Computed values

monoclinic HfO2 in P21/c, complex formed by substitutional niobium on the hafnium site and nitrogen at an interstitial site, charge +1, spin 1/2, about C1 symmetry, nucleus: O with 1 N at 1.33 Å, 1 Nb at 2.03 Å and 2 Hf at 2.52 to 2.75 Å, part of the defect, 1.33 Å from the atom with the most spin by r2SCAN on HSE06 geometries (remark: this charge is never the stable one) => eQV_zz/h at the ¹⁷O nucleus -8.40 MHz, net spin within the atom's Voronoi cell 0.330 electrons
θ-Al2O3 in C2/m, complex formed by an aluminum vacancy defect and hydrogen at an interstitial site, charge 0, spin 1, on the Al site with 4 O at a mean 1.77 Å, about C1 symmetry, nucleus: O with 3 Al at 1.80 to 1.94 Å, 3.05 Å from the atom with the most spin by r2SCAN on HSE06 geometries => eQV_zz/h at the ¹⁷O nucleus -6.39 MHz, net spin within the atom's Voronoi cell 0.476 electrons